Simulation summary

MgZn2P2 (P-3m1)
functional: PBE
cell volume per atom: 18 Å3/atom

FrCs2AgAt4 (I-42m)
functional: r2SCAN
cell volume per atom: 51 Å3/atom